* rhombohedral V₂Ti₂C₃N (112̄0) surface (R3̄m), 5.9 Å thick film: DFT-r2SCAN surface energy 3.29 J/m²
* orthorhombic RuHfSi (100) surface (Pnma), 12.7 Å thick film: BLYP (remark: doubtful: it includes the strain energy of another functional's geometry) surface energy 2.13 J/m²
* Pd6ZnSi (I4/mmm), (100) surface, 4.0 Å film: rev-vdW-DF2 (remark: doubtful: it includes the strain energy of another functional's geometry) surface energy 1.49 J/m²
* hexagonal GaScMg (101̄0) surface (P6₃/mmc), 12.3 Å thick film: optB88-vdW (remark: doubtful: it includes the strain energy of another functional's geometry) surface energy 1.59 J/m²
* orthorhombic Al₂CoHf (001) surface (Cmcm), 13.2 Å thick film: mBEEF (remark: doubtful: it includes the strain energy of another functional's geometry) surface energy 2.19 J/m²
* rhombohedral Cd₄MgS₃Se₂ (112̄0) surface (R3m), 8.3 Å thick film: DFT-HSE06 surface energy 0.37 J/m²
* trigonal MoW₉Ta₂ (101̄0) surface (P3̄m1), 11.6 Å thick film: DFT-HSE06 (remark: doubtful: it includes the strain energy of another functional's geometry) surface energy 3.86 J/m²
* Ti3FeRh2 (P4/mmm), (110) surface, 6.2 Å film: HISS (remark: doubtful: it includes the strain energy of another functional's geometry) surface energy 2.63 J/m²
* rhombohedral Al₃Cu₃Ag (112̄0) surface (R3m), 6.9 Å thick film: r²SCAN+SOC (remark: doubtful: it includes the strain energy of another functional's geometry) surface energy 1.17 J/m²
* rhombohedral TiZrC₂ (112̄0) surface (R3̄m), 8.0 Å thick film: DFT-PBEsol surface energy 3.56 J/m²
* CoIn2 (I4/mcm), (101) surface, 6.3 Å film: MACE-MPA-0 (machine-learned potential) (remark: doubtful: the cells may differ in a second way, such as a distortion that only some of them made, so their differences needn't come from the stated change) surface energy 0.86 J/m²
* orthorhombic Pt₂Ta (001) surface (Cmcm), 11.8 Å thick film: DFT-r2SCAN surface energy 1.95 J/m²
* tetragonal NiPt₄V₅ (101) surface (P4/mmm), 10.5 Å thick film: DFT-PBEsol surface energy 2.96 J/m²
* trigonal Al₂Ta₄CN (112̄0) surface (P3̄m1), 6.0 Å thick film: r²SCAN+SOC (remark: doubtful: it includes the strain energy of another functional's geometry) surface energy 2.66 J/m²
* SrPdSb (P-6m2), (11-20) surface, 11.3 Å film: HISS+SOC (remark: doubtful: it includes the strain energy of another functional's geometry) surface energy 0.90 J/m²
* orthorhombic AuPdCs₂O₄ (010) surface (Amm2), 5.2 Å thick film: DFT-PBEsol surface energy 0.13 J/m²
* Hf4SiP (P4/mcc), (101) surface, 8.1 Å film: BLYP (remark: doubtful: it includes the strain energy of another functional's geometry) surface energy 1.58 J/m²
* monoclinic TaMg₂N₃ (010) surface (C2/m), 4.6 Å thick film: PET-MAD-S 1.6 (machine-learned potential) surface energy 3.70 J/m²
* tetragonal ZnTl₂F₄ (001) surface (I4/mmm), 13.8 Å thick film: DFT-HSE06 surface energy 0.05 J/m²
* monoclinic Ga₂ZnBa₈ (110) surface (C2/m), 5.5 Å thick film: PET-MAD-S 1.6 (machine-learned potential) surface energy 0.28 J/m²
* tetragonal Ir₈Mg (100) surface (I4/mmm), 8.2 Å thick film: DFT-r2SCAN surface energy 3.06 J/m²
* cubic AgIrZrSc (110) surface (F4̄3m), 4.7 Å thick film: SG4 (remark: doubtful: it includes the strain energy of another functional's geometry) surface energy 1.42 J/m²
* orthorhombic NbTaSi (110) surface (Fmmm), 6.6 Å thick film: PET-MAD-S 1.6 (machine-learned potential) surface energy 2.68 J/m²
* hexagonal AuTi₄AsN₂ (112̄0) surface (P6̄m2), 4.6 Å thick film: DFT-PBEsol surface energy 2.00 J/m²
* rhombohedral magnesium hexafluorostannate (MgSnF₆) (R3̄), (112̄0)-oriented surface, 10.6 Å thick film: HSE12 (remark: doubtful: it includes the strain energy of another functional's geometry) surface energy 0.74 J/m²
* CoNi2Si6 (C2/m), (100) surface, 7.6 Å film: MACE-MPA-0 (machine-learned potential) surface energy 1.34 J/m²
* hexagonal In₃RhIr₂Mg₃ (101̄0) surface (P6̄2m), 19.9 Å thick film: DFT-PBEsol surface energy 1.42 J/m²
* rhombohedral Ti₃HfC₂N₂ (112̄0) surface (R3m), 4.6 Å thick film: DFT-r2SCAN surface energy 3.51 J/m²
* trigonal lanthanum lutetium oxide (LaLuO₃) (P3m1), (112̄0)-oriented surface, 7.5 Å thick film: DFT (LDA) (remark: doubtful: it includes the strain energy of another functional's geometry) surface energy 1.25 J/m²
* monoclinic Sn₃Ag₈ (100) surface (C2/m), 4.5 Å thick film: r²SCAN+SOC surface energy 0.85 J/m²
* monoclinic HgCd₂Se₂Te (010) surface (Cm), 11.0 Å thick film: DFT-HSE06 surface energy 0.22 J/m²
* tetragonal CuNiCo (110) surface (P4mm), 5.2 Å thick film: optB88-vdW (remark: doubtful: it includes the strain energy of another functional's geometry) surface energy 2.56 J/m²